amorphous HfO2 surface bearing 6.7 OH groups per nm², reaction MoO2Cl2 → MoO2Cl* + Cl* at a full inhibitor layer of 3-hexyne (bound by hexyne + H* → C6H11*; 2.5 per nm²), less one molecule per cell,, 1.19 nm² cell, gas at 10 Pa
functional: transition-state theory on r2SCAN+rVV10
remark: not checked against measurements; from a constrained structure, not a true saddle; in the adsorbed product the ligand only bridges to the surface; no saddle was found; one patch of a glass that a learned potential made; the product can fall back, so it assumes a further step that takes 1 s; with estimated vibrations
log10 of the net rate per site in s⁻¹, ignoring competing reactions (250 °C): 1.3
log10 of the net rate per site in s⁻¹, ignoring competing reactions (400 °C): -2.1
log10 of the net rate per site in s⁻¹, ignoring competing reactions (550 °C): -4.2

methylated a-SiO2 (SiOCH model) with 2.8 Si-CH3 and 1.4 OH per nm², reaction [C7H18NO2Si]* + Ru(tmm)(CO)3 → [C7H18NO2Si]Ru(tmm)(CO)2* + CO (Ru(tmm)(CO)3 = tricarbonyl(trimethylenemethane)ruthenium) at a full inhibitor layer of (3-aminopropyl)triethoxysilane (bound by APTES + H* → SiC7H18NO2* + C2H6O; 0.7 per nm²), 1.45 nm² cell, gas at 10 Pa
functional: transition-state theory on ωB97M-V//r2SCAN+rVV10
remark: not checked against measurements; an unconfirmed saddle; one patch of a glass that a learned potential made; the slab may have a lower form; with estimated vibrations
log10 of the net rate per site in s⁻¹, ignoring competing reactions (150 °C): -14.9
log10 of the net rate per site in s⁻¹, ignoring competing reactions (250 °C): -12.1
log10 of the net rate per site in s⁻¹, ignoring competing reactions (350 °C): -10.3